Computed values

r²SCAN gives Y$_4$ZrSi$_3$ (yttrium zirconium silicide) (P$\bar{3}$1m) a length of lattice vector a of 8.343 angstrom and a lattice constant c of 6.226 angstrom.
r²SCAN gives the (11-20) surface of HgZn4Se2Te3 (R3m) (8.5 Å film) an electron affinity of 3.7 eV.
EAM (force field) predicts that the (100) surface of MgPt5Pd2 (I4/mmm) (5.8 Å film) has a surface energy per unit area of 1.8 J/m^2.
HSE06+D3(BJ) gives a two-dimensional crystal of MgV$_2$Cl$_6$ (magnesium vanadium chloride) (C2/m) (N = 2 layers) (remark: not the ground state) an IP of 6.4 eV.
r²SCAN gives a Pd$_\text{Cu}$ center in GeCu$_2$O$_4$ (Fddd) (substitution level 1/8) a net spin magnetic moment per cell of 1 μ_B and a largest single-site spin moment (m$_{max}$) of 0.690 μ_B.
HSE predicts that a Ru$_\text{Sn}$ center (10-fold site) in Pt$_2$Sn$_3$ intermetallic (P6$_3$/mmc) (5.56% Ru doping) has a density of states N(E) averaged over approximately E$_F$ ± 0.4 eV of 0.297 states/eV per atom.
r2SCAN+D3(BJ) gives a neutral W vacancy in WSSe (Pnma) (24-atom cell, from the pure elements) a defect formation enthalpy ΔH$_f$ of 5.4 eV.
Measurements on undoped CuGaTe2 (chalcopyrite, I-42d) find a band gap of 1.24 eV. HSE predicts that Cd substituting for Cu in chalcopyrite CuGaTe2 (I-42d) (1 in 10) has a theoretical maximum bandgap in the neighbourhood of the Fermi energy of 1.151 eV and a theoretical HOMO-LUMO gap of 0.000 eV.
PBE0-1/3 predicts that Bi$_6$As$_2$SbS$_{11}$ (Cm) (middle pair) has a theoretical maximum bandgap in the neighbourhood of the Fermi energy of 2.073 eV and a theoretical HOMO-LUMO gap of 2.073 eV.
r2SCAN+D3(BJ)-ATM predicts that a neutral Se$_\text{i}$ center in Sc$_6$BSe$_5$ (C2/m) (36-atom simulation cell) has a density of states N(E) averaged over approximately E$_F$ ± 0.4 eV of 0.383 states/eV per atom.
HSE gives Al$_2$GaInB$_2$Sb$_6$ (C2) (remark: doubtful: it includes the strain energy of another functional's geometry) an enthalpy of formation of 0.1 eV per atom.
HSE12 predicts that a (11$\bar{2}$0)-oriented surface of InSn intermetallic (P$\bar{6}$m2) (slab thickness = 9.7 Å) (remark: doubtful: it includes the strain energy of another functional's geometry) has a surface energy per unit area of 0.4 J/m^2.
BEEF-vdW predicts that a (010)-oriented surface of TiCo$_3$Al$_2$ intermetallic (Cmmm) (slab thickness = 18.3 Å) has a theoretical bandgap energy of 0.0 eV.
BEEF-vdW gives a (110) film of Mg3Ir2Ag (about 11 Å thick (on the ordered crystal's own axes), with Pd for the outermost Ag) a work function φ of 4.5 eV.
LDA gives a neutral Zn$_\text{Ge}$ center (3-fold site) in CaZnGe (calcium zinc germanide) (P31m) (supercell size: 27 atoms, reference: pure elements) (remark: doubtful: it includes the strain energy of another functional's geometry) a defect formation enthalpy ΔH$_f$ of 1.3 eV.
r²SCAN gives a neutral Cd$_\text{Sn}$ center in ilmenite cadmium metastannate (R$\bar{3}$) (40-atom simulation cell) a net spin magnetic moment per cell of 2 μ_B and a largest single-site spin moment (m$_{max}$) of 0.264 μ_B.
SCAN+rVV10 predicts that the (10-10) surface of LaPdHg (P-62m) (6.7 Å film) (remark: doubtful: it includes the strain energy of another functional's geometry) has a surface energy per unit area of 1.3 J/m^2.
HSE gives a (100)-oriented surface of La$_6$AgGa intermetallic (I4/mmm) (slab thickness = 5.3 Å) a work function φ of 2.8 eV.
HISS predicts that a (100)-oriented surface of Ag$_5$Al$_4$ intermetallic (I4/mmm) (slab thickness = 8.7 Å) has a density of states N(E) averaged over approximately E$_F$ ± 0.2 eV of 0.246 states/eV per atom.
HSE gives a (010)-oriented surface of SrCuInSe$_3$ (strontium copper indium selenide) (P2$_1$/m) (slab thickness = 8.1 Å) an IP of 5.7 eV.
PET-OMAD-S (machine-learned potential) predicts that a Sb$_\text{Si}$ center (3-fold site) in La$_2$CuSi$_2$ (lanthanum copper silicide) (C2/m) (substitution level 1/12) has a substitution energy E$_{sub}$ of -0.2 eV.
TASK predicts that ordered MgSe$_{0.5}$Te$_{0.5}$ (11$\bar{2}$0) (R3m) (slab thickness = 10.9 Å) has a theoretical direct gap E$_g$,dir of 4.103 eV.
GGA-PBEsol gives a (10$\bar{1}$0)-oriented surface of SrAu$_2$Cu intermetallic (R$\bar{3}$m) (slab thickness = 5.1 Å) a theoretical bandgap energy of 0.0 eV.
PBEsol+SOC predicts that a (001)-oriented surface of HoAu$_2$ intermetallic (I4/mmm) (slab thickness = 9.0 Å) (remark: doubtful) has a density of states N(E) averaged over approximately E$_F$ ± 0.2 eV of 1.497 states/eV per atom.